Au1 Mg4 Pd5 (110) surface (P4/mmm), 4.5 Å film by r²SCAN (remark: doubtful) => DOS near EF (about ±0.2 eV) 0.285 states/eV per atom
Cu1 La1 Zr1 (001) surface (Cmcm), 9.9 Å film by PET-MAD-S 1.6 (machine-learned potential) => surface energy σ 1.23 J m-2
Ba1 Sn5 Te6 (010) surface (C2/m), 13.6 Å film by r²SCAN => mean NN distance 3.021 Å, geometric slab thickness excluding atomic radii 11.90 Å, minimum nearest-neighbour distance 2.908 Å
CuAsTe3 (Cmc21), (110) surface, 12.4 Å film by HSE => IP 4.71 eV